Calculated properties

1. Cd<sub>2</sub>Zn<sub>2</sub>S<sub>3</sub>Se (space group No. 156), (0001) in-plane biaxial strain of +3%, no out-of-plane cell relaxation: PBE0@PBE theoretical direct gap E<sub>g</sub>,dir 2.835 eV
2. La<sub>2</sub>Pd<sub>3</sub>IrGe<sub>4</sub> (space group No. 99): r2SCAN theoretical band gap 0.00 eV